crystal	case	theory	remark	⁹¹Zr Fermi contact term A_iso [MHz]
m-O2Zr	Sr_Zr-F_O associate, charge 0, spin 1/2, on the O site with 3 Zr at a mean 2.09 Å, about C1 symmetry, nucleus: Zr with 7 O at 1.99 to 2.37 Å, 2.12 Å from the atom with the most spin	PBEsol on HSE06 geometries	this charge is never the stable one; the isotropic part is numerically unsure by about 3 MHz; the isotropic part lacks core polarization	9.40